Computed values

BiAsO₄ in I4₁/a, -1.5% (110) biaxial strain
functional: PET-OMat-S (machine-learned potential)
strain energy per atom: 3.489 meV per atom
avg. in-plane stress (+ = tension): -2.967 GPa

tetragonal PbO, -1.5% (110) biaxial strain
functional: DFT-HSE06
calculated VBM–CBM gap: 1.73 eV
expt.: unstrained PbO (litharge (α, tetragonal), P4/nmm): band gap = 1.9 eV

Ge₂As₂S₂Te₃ in R3m
functional: DFT-HSE06
calculated direct band gap: 0.452 eV

YCl in R-3m
functional: DFT-r2SCAN
mass density: 3.533 g cm⁻³
average nearest-neighbour interatomic distance: 2.772 Å
lattice parameter a: 3.763 Å
unit cell dimension c: 28.60 Å
average Cl-site bond length (3 nearest neighbors): 2.772 Å

W4Se3STe4 in Cm
functional: SOGGA
remark: doubtful: it includes the strain energy of another functional's geometry
E_f: -0.36 eV/atom

Cu₂InBTeSe₃ in P1
functional: DFT-HSE06
mass density: 5.803 g cm⁻³
average nearest-neighbour interatomic distance: 2.263 Å
lattice parameter a: 5.652 Å
b: 5.678 Å
unit cell dimension c: 6.754 Å
nearest-neighbor distance averaged over Se atoms: 2.085 Å

Li₃VO₄ in P4̄3m
functional: DFT-r2SCAN
E_f: -2.58 eV/atom

PtPd₂Ga in Fmmm
functional: DFT-PBEsol
B0: 201 GPa

ZnGePAs in R3m
functional: PET-OMat-S (machine-learned potential)
E_f: -0.16 eV/atom

ScMoN₃ in Cmcm
functional: DFT-PBEsol
electron effective mass: 0.69 m_0

Ti6SeO5 in P-62m, +2% biaxial strain in the (10-10) plane
functional: CHGNet 0.3.0 (machine-learned potential)
remark: without LO-TO splitting
highest optical phonon frequency at Γ: 378 cm⁻¹

Ag₃CuCl₄ in I4̄2m, +1.2% (100) biaxial strain
functional: DFT-HSE06
calculated VBM–CBM gap: 2.16 eV

KAuF₆ in R3̄
functional: DFT-PBEsol
remark: doubtful: two programs disagree under PBEsol
electron effective mass: 4.73 m_0

ReVB₂ in Amm2
functional: SOGGA11
calculated VBM–CBM gap: 0.00 eV

FrLuTe₂ in P6₃/mmc
functional: DFT-HSE06
calculated VBM–CBM gap: 2.07 eV

CsNdO₂ in R3̄m, at a pressure of 8 GPa
functional: r2SCAN+SOC
magnetic moment per atom: 0.75 Bohr magnetons per atom

BiSCl in P6₃mc
functional: rev-vdW-DF2
mass density: 5.463 g cm⁻³
average nearest-neighbour interatomic distance: 2.800 Å
lattice parameter a: 4.031 Å
unit cell dimension c: 11.94 Å
average S-site bond length (3 nearest neighbors): 2.734 Å
expt.: BiSCl (Pnma): density = 6.04 g/cm³ (298 K, X-ray)

GaAl5N6 in P3m1, -2% uniaxial strain along [0001]
functional: DFT-HSE06
calculated direct band gap: 4.787 eV

Y₂SH₄ in R3̄m
functional: DFT (LDA)
Debye temperature from elastic constants: 575.9 K

NaScTe₂ in P3̄m1
functional: PET-OMAD-S (machine-learned potential)
Voigt–Reuss–Hill shear modulus: 20.42 GPa
E_Hill: 51.02 GPa
C11: 65.50 GPa
C12: 22.36 GPa
C13: 17.47 GPa
C33: 60.68 GPa

Ag₃As in Pmmn
functional: rSCAN
mean density of states in a window of roughly ±0.2 eV centred on EF: 0.208 states/eV per atom

Sc₄Zr₂Cr₂ON in I4/mmm
functional: DFT-PBEsol
E_f: -0.84 eV/atom

WO3 in P4/nmm, +4.5% shear strain between [001] and [110]
functional: DFT-r2SCAN
lowest zone-center optical phonon frequency (negative if imaginary): -175.7 cm⁻¹

Rb₂PI₅ in I4mm
functional: HISS
calculated VBM–CBM gap: 2.70 eV